First-principles data

compound & space group & case & method & resistivity at 300 K [μΩ cm] & experiment \\
\hline
La3Te2S & P-3m1 & - & DFT-r2SCAN & 45.9 & - \\
HfNb3N4 & Pmm2 & - & DFT-r2SCAN & 40.3 & - \\
ScSbTe & P4/nmm & - & DFT-PBEsol & 19.1 & - \\
niobium trialuminide (NbAl3) & P4/mmm & - & DFT-PBEsol & 14.2 & NbAl3 (I4/mmm): resistivity 49 μΩ cm (293 K) \\
ZrCuPdAl & F-43m & - & DFT-r2SCAN & 43.0 & - \\
NbV2N & C2/m & - & DFT-r2SCAN & 24.3 & - \\
CaAg5 & F-43m & - & DFT-r2SCAN & 12.6 & - \\
Ti2MoGa2 & C2/m & - & DFT-PBEsol & 54.8 & - \\
ordered LuW0.5Mo0.5 & P4mm & on the lattice of Sc2WMo & DFT-r2SCAN & 22.2 & - \\
Rh2ZnGe & P4/mmm & - & DFT-PBEsol & 16.1 & - \\
CaScB4 & P6/mmm & - & DFT-PBEsol & 17.5 & - \\
CoNiGeSi & Pmn2_1 & on the lattice of IrNiGeSi & DFT-r2SCAN & 35.8 & - \\